Simulation summary

Calculations on the electron-attachment-induced cleavage of vapor-phase SbCl$_4$ into neutral SbCl$_3$ and the atomic chlorine anion with PBE0-D3(BJ)//ωB97X-D3(BJ) (remark: not checked against measurements) yield a thermochemical threshold energy at 0 K of -2.50 eV.